## MgSe [R3m, rhombohedral], (01-12) facet, outermost layer half a layer of Mg, subsurface Se, from the bulk band edges
DFT-HSE06 results
conduction band minimum below the vacuum level: 3.96 eV

## Ni2GeO4 [Fd-3m, cubic], (111) facet, outermost layer half a layer of Ni, subsurface 4 O, from the bulk band edges
DFT-HSE06 results
conduction band minimum below the vacuum level: 1.54 eV

## ZnSnAsP [I212121], (001) surface, ending in half a plane of As over Sn, from the bulk band edges
DFT-r2SCAN results
conduction band minimum below the vacuum level: 4.38 eV

## NaAgF4 [I4/mcm, tetragonal], (001) facet, outermost layer half a layer of Na, subsurface 2 F, from the bulk band edges
DFT-r2SCAN results
conduction band minimum below the vacuum level: 4.79 eV

## NiV2Te2O10 [P-1, triclinic], (101) facet, outermost layer half a layer of Te, subsurface O, from the bulk band edges
r2SCAN+U results
conduction band minimum below the vacuum level: 4.75 eV

## (H3O)2ZrF6 [C2/c, monoclinic], (11-2) facet, outermost layer F, subsurface F, H and F, from the bulk band edges
r2SCAN+rVV10 results
conduction band minimum below the vacuum level: 2.59 eV

## Ba2OTe [P4/nmm, tetragonal], (100) facet, outermost layer Ba2OTe, subsurface Ba2OTe, from the bulk band edges
DFT-HSE06 results
conduction band minimum below the vacuum level: 1.61 eV

## Cs3Y2Br9 [R-3c, rhombohedral], (01-12) facet, outermost layer Br, subsurface Cs, from the bulk band edges
DFT-HSE06 results
conduction band minimum below the vacuum level: 2.47 eV

## Ca6FeN5 [P6_3/mcm, hexagonal], (11-22) facet, outermost layer N (out of Ca2N), subsurface N, half a layer of Fe, Ca, 2 Ca, 2 Ca (out of Ca2N) and N, from the bulk band edges
DFT-r2SCAN results
conduction band minimum below the vacuum level: 2.33 eV

## Cu2ZnSiSe3S [Cm], (110) surface, ending in half a plane of Se over Zn, from the bulk band edges
DFT-r2SCAN results
conduction band minimum below the vacuum level: 4.09 eV

## Ag2SnTe2S [Cmc2_1, orthorhombic], (100) facet, outermost layer Te, subsurface Ag, from the bulk band edges
r2SCAN+rVV10 results
conduction band minimum below the vacuum level: 4.89 eV

## CdGa4As4Se [R3m, rhombohedral], (01-120) facet, outermost layer CdGa4As4Se, subsurface CdGa4As4Se, from the bulk band edges
DFT-r2SCAN results
conduction band minimum below the vacuum level: 4.51 eV

## βI-Li2CoSiO4, (100) facet, outermost layer LiCoO2, subsurface SiO, from the bulk band edges
r2SCAN+U results
conduction band minimum below the vacuum level: 1.61 eV

## half-Heusler ErAuSn [F-43m], (110) surface, ending in ErAuSn over ErAuSn, from the bulk band edges
DFT-HSE06 results
remark: 4f levels left out
conduction band minimum below the vacuum level: 3.87 eV

## AgCdInS3 [Cm], (010) surface, ending in AgCdInS3 over AgCdInS3, from the bulk band edges
DFT-HSE06 results
conduction band minimum below the vacuum level: 4.83 eV

## Cu(IO3)2 [P2_1/m, monoclinic], (001) facet, outermost layer 2 O, subsurface I, from the bulk band edges
r2SCAN+rVV10 results
conduction band minimum below the vacuum level: 4.80 eV

## Na4MgGe2Se6 [C2, monoclinic], (001) facet, outermost layer half a layer of Na, subsurface Se, from the bulk band edges
DFT-r2SCAN results
conduction band minimum below the vacuum level: 1.46 eV

## Fe(TeO3)F [P2_1/c, monoclinic], (010) facet, outermost layer F (out of O2F), subsurface half a layer of Fe, Te, O, O2F, 2 O (out of O2F) and O, from the bulk band edges
r2SCAN+U results
conduction band minimum below the vacuum level: 5.10 eV

## La11Y5O24 [C2], (110) surface, ending in LaO2 over Y2O2, LaO2 and LaO3, from the bulk band edges
DFT-HSE06 results
conduction band minimum below the vacuum level: 0.89 eV

## MgNb2O4 [Pbcm, orthorhombic], (010) facet, outermost layer half a layer of Mg, subsurface 2 O, from the bulk band edges
DFT-HSE06 results
conduction band minimum below the vacuum level: 0.86 eV

## titanite-type CaAlTaO5, (11-2) facet, outermost layer O, subsurface O and CaAlO, from the bulk band edges
DFT-HSE06 results
conduction band minimum below the vacuum level: 3.19 eV

## Na6CoSe4 [P6_3mc, hexagonal], (11-20) facet, outermost layer Na (out of NaSe), subsurface Se (out of NaSe) and Na, from the bulk band edges
DFT-HSE06 results
conduction band minimum below the vacuum level: 1.39 eV

## MgNi4O8 [R-3m, rhombohedral], (01-12) facet, outermost layer 2 O, subsurface MgNi2, from the bulk band edges
DFT-HSE06 results
conduction band minimum below the vacuum level: 5.73 eV

## Rb2RuO4 [Pnma], (101) surface, ending in 2 O over Rb, from the bulk band edges
DFT-HSE06 results
conduction band minimum below the vacuum level: 2.37 eV

## beta-PbTeO3, (110) facet, outermost layer half a layer of Pb2Te2, subsurface O, from the bulk band edges
DFT-r2SCAN results
conduction band minimum below the vacuum level: 2.19 eV

## AgAlSe2 [R-3m], (01-15) surface, ending in half a plane of Ag over Se, from the bulk band edges
DFT-HSE06 results
conduction band minimum below the vacuum level: 4.41 eV

## SrMn(CO3)2 [R-3, rhombohedral], (0001) facet, outermost layer half a layer of Mn, subsurface CO3, from the bulk band edges
r2SCAN+U results
conduction band minimum below the vacuum level: 0.28 eV

## Ba2SrO3 [P-3m1], (10-11) surface, ending in half a plane of O over Ba, O and Sr, from the bulk band edges
DFT-HSE06 results
conduction band minimum below the vacuum level: 0.48 eV

## SnTe [Pnma, orthorhombic], (100) facet, outermost layer Sn, subsurface Te, from the bulk band edges
DFT-HSE06 results
conduction band minimum below the vacuum level: 3.90 eV
experiment: SnTe (Fm-3m): electron affinity 4.2 eV (8e+20 carriers per cm³, from Al-Al2O3-SnTe junction, tunnelling)

## Ti(CO3)2 [P21/c], (001) surface, ending in half a plane of O over C, from the bulk band edges
DFT-r2SCAN results
conduction band minimum below the vacuum level: 5.52 eV

## Sr2Bi2O5 [P2_1/m, monoclinic], (001) facet, outermost layer Bi, subsurface 2 O, from the bulk band edges
DFT-HSE06 results
conduction band minimum below the vacuum level: 2.02 eV

## CoSi3P3 [P2_1, monoclinic], (100) facet, outermost layer Si, subsurface 2 P, Si and Si, from the bulk band edges
DFT-r2SCAN results
conduction band minimum below the vacuum level: 4.07 eV